DFT results

Crystal	System	Functional	Remark	d_avg of the bonds involved in the stretching mode [Å]
amorphous SiO2 with 4.1 OH per nm²	band of the O-H stretch of hydrogen-bonded OH bonded to Si (one mode per cell) at the reacting site after the step O-H* + O-Si(nPr)Cl2* → (O)2Si(nPr)Cl* + HCl (earlier: Si(nPr)Cl3 binds at O-H and loses Cl as HCl), 1.5 nm² cell	rev-vdW-DF2	one small patch, and a learned potential made the glass; the product may have lower forms	0.981